{"compound": "interstitial H near the Si(111)/SiO2 interface", "system": "5.3 Å into the amorphous SiO2 from interface 2, bonded to 1 O at charge +1, bonded to 1 Si at charge -1", "method": "HISS", "remark": "one site in one model; one charge is only metastable; the same calculation in HSE06 missed its lab check", "E(+1/0) − E_V, with E_V of Si [eV]": 1.63}
{"compound": "vacant O site near the interface of the HfO2/SiO2 stack on the (110) face of Si", "system": "1.5 Å into the amorphous HfO2 from interface 2, the first interface of SiO2 with HfO2, at a site bonded to 3 Hf", "method": "HISS", "remark": "one site in one model; a lower structure may be missing; the same calculation in HSE06 missed its lab check", "E(+2/+1) − E_V, with E_V of Si [eV]": 0.32}